First-principles data

According to r2SCAN shifted to the HSE06 gap, BiRhTe (P213) has a direct optical absorption coefficient α at λ = 589 nm of 79 per μm and an ideal solar cell efficiency for a 0.5 μm thick absorber with direct absorption only of 7.7 %. According to DFT (r2SCAN), Fe2RhPd3 (Cmmm) has a C11 of 255 GPa, a C12 of 137 GPa, a C13 of 164 GPa, a C22 of 252 GPa, a C23 of 181 GPa and a C33 of 246 GPa.